Simulation summary

According to DD-RSH-CAM, Au at the Mo position (Au_{Mo}) in 2H-MoTe2 (space group No. 194) (remark: this charge state isn't settled) has a minimum Au–Te interatomic distance in charge state -2 of 2.64 Å and an off-centre displacement of the Au atom at charge -2 of 0.76 Å.